First-principles data

According to GGA-PBEsol, the (0001) surface of alpha-quartz GeO₂ (space group P3₂21) (film thickness 7.6 Å) has an EA of 5.56 eV.
At the GGA-PBEsol level, the (10-11) surface of 3R-CaSi₂ (film thickness 9.7 Å) shows a γ_surf of 1.04 J/m2.